{"compound": "molybdenum trioxide", "space_group": "No. 63", "experiment": "MoO3 (molybdite, Pnma): density = 4.709 g/cm³ (X-ray density)", "method": "r²SCAN+rVV10", "ρ [g/cc]": 4.87}
{"compound": "Ti2Pt8Ge", "space_group": "No. 71", "method": "r²SCAN", "density of states at the Fermi level with spin-orbit coupling [per eV per atom]": 0.23}
{"compound": "V2FePt", "space_group": "No. 123", "method": "r²SCAN", "mean Bader atomic volume of vanadium [Å3]": 10.5, "mean Bader atomic volume of iron [Å3]": 12.9, "mean Bader atomic volume of platinum [Å3]": 20.9}
{"compound": "NiCm6Si2S14", "space_group": "No. 143", "method": "r²SCAN shifted to the HSE06 gap", "direct absorption onset at α = 1 μm⁻¹ [eV]": 3.00, "theoretical absorption onset relative to the band gap [eV]": 0.09, "direct absorption onset at α = 10 μm⁻¹ [eV]": 3.74, "α_dir(589 nm) [per μm]": 0.00, "theoretical maximum power conversion efficiency of a 0.5 μm thick solar cell from direct absorption [%]": 4.3}